Experimentally, LiInS2 (Pna21) has a band gap of 3.56 eV (298 K). We ran DFT (PBEsol) on lithium indium sulfide (LiInS2) (No. 166) and found that its calculated min. direct gap is 1.807 eV.

When SiO2 (C2) (-2.4% biaxial strain in the (010) plane) is calculated with non-SCC DFTB (tight binding), the lowest optical phonon frequency at Γ (imaginary shown as negative) is 48.82 cm-1.

When YFI2 (No. 194) is calculated with PET-MAD-S 1.6+D3(BJ) (machine-learned potential) (remark: without LO-TO splitting), the highest Γ-point phonon frequency is 308 cm-1.

We ran HSE06 hybrid DFT on Cs2MoCl5 (P4/mmm) (remark: not the ground state) and found that its lowest optical phonon frequency at Γ (imaginary shown as negative) is 40.11 cm-1.

We ran r2SCAN meta-GGA on Cu2AlInSeSTe2 (P1) and found that its In–neighbour distance averaged over the 4 closest atoms is 2.681 angstrom.

When indium bismuth antimonide (In2BiSb) (No. 115) is calculated with r2SCAN meta-GGA, the Hill-averaged shear modulus GH is 19.27 GPa, the polycrystalline Young's modulus (Hill) is 49.74 GPa, the highest Gamma-point phonon wavenumber of the calculated cell is 166.2 cm-1, the mixing energy relative to InSb and InBi in the F-43m structure is 4.887 meV per atom, the Poisson's ratio νH in the Hill approximation is 0.291 and the polycrystalline P-wave velocity is 3.217 km/s.

We ran vdW-DF-cx on rubidium cadmium zinc fluoride (Rb2CdZnF6) (No. 225) (remark: doubtful: it includes the strain energy of another functional's geometry) and found that its enthalpy of formation is -2.66 eV/atom.

We ran r2SCAN meta-GGA on titanium germanide (Ti2Ge) (No. 139) and found that its ρ(300 K) is 48.1 micro-ohm cm.

We ran DFT (PBEsol) on intermetallic CaZn2GaAl (No. 44) and found that its calculated E_gap is 0.00 eV.

We ran r2SCAN meta-GGA on MgY2Cu (P4/mmm) (on the lattice of MgY2Ag) (remark: doubtful) and found that its ρ(300 K) is 50.1 micro-ohm cm.

We ran OFR2 on ZrHf2O6 (Cm) and found that its electron effective mass is 2.22 m_e.

We ran HSE06 hybrid DFT on cesium rubidium selenide (CsRbSe) (No. 129) (with the lattice vectors of CsKSe) and found that its calculated E_gap is 2.88 eV.

We ran DFT (PBEsol) on lutetium niobium oxide (LuNbO4) (No. 63) and found that its cell volume per atom is 15.4 Å^3/atom.

We ran r2SCAN meta-GGA on IrPt (Pmma) (on the lattice of CoPt) and found that its lowest optical phonon frequency at Γ (imaginary shown as negative) is 93.36 cm-1.

When magnesium zinc oxide (Mg2ZnO3) (No. 139) (-0.8% axial strain in the [001] direction) is calculated with r2SCAN meta-GGA, the cell volume per atom is 9.4 Å^3/atom.

When Ca2PtNiGe2 (P-4m2) is calculated with AM05, the enthalpy of formation is -0.64 eV/atom.

We ran r2SCAN meta-GGA on GaAlN2 (P-4m2) (at 2.5 GPa) and found that its lattice parameter a is 3.128 angstrom, its length of lattice vector c is 8.818 angstrom, its crystal density is 4.801 g cm⁻³, its mean nearest-neighbour distance is 1.905 angstrom, its distance from nitrogen to the closest atom in its first coordination shell is 1.885 angstrom and its maximum first-shell N–neighbour separation r_max is 1.942 angstrom.

When intermetallic FeAlGa (No. 43) is calculated with SOGGA, the Hill-averaged shear modulus GH is 92.79 GPa, the polycrystalline Young's modulus (Hill) is 234.2 GPa, the highest Gamma-point phonon wavenumber of the calculated cell is 419.7 cm-1, the mixing energy relative to FeAl2 and FeGa2 in the Fddd structure is -26.02 meV per atom, the Poisson's ratio νH in the Hill approximation is 0.262 and the polycrystalline P-wave velocity is 6.514 km/s.

When platinum nickel silicide (PtNiSi) (No. 131) is calculated with HSE06 hybrid DFT (remark: without LO-TO splitting), the highest Γ-point phonon frequency is 438 cm-1.

When LuLaMgSiO6 (No. 146) is calculated with DFT (PBEsol) (remark: doubtful: two programs disagree under PBEsol), the Hill-averaged shear modulus GH is 95.19 GPa, the polycrystalline Young's modulus (Hill) is 239.0 GPa, the Poisson's ratio νH in the Hill approximation is 0.255, the polycrystalline P-wave velocity is 6.330 km/s, the transverse elastic wave velocity in the polycrystal is 3.628 km/s and the Debye temperature (elastic) is 546.0 K.

When TiHfBS (No. 186) is calculated with r2SCAN meta-GGA, the density of electronic states g(E) within roughly 0.2 eV on either side of the Fermi level is 0.432 states/eV per atom.

When GaB2N2P (No. 119) (-1.5% biaxial strain parallel to (110), zero out-of-plane strain) is calculated with SevenNet-0 (machine-learned potential) (remark: doubtful: it relaxed to a cell whose proportions differ from the given one's by over 8%), the strain energy is 5.133 meV per atom and the avg. in-plane stress (+ = tension) is -5.879 GPa.

We ran r2SCAN meta-GGA on BaCdS2O8 (R-3) (remark: doubtful) and found that its hole eff. mass (directional harmonic avg.) is 3.586 m_e.

We ran DFT-LDA on hafnium tantalum carbide (HfTa2C3) (No. 164) (remark: doubtful) and found that its density of electronic states g(E) within roughly 0.4 eV on either side of the Fermi level is 0.256 states/eV per atom.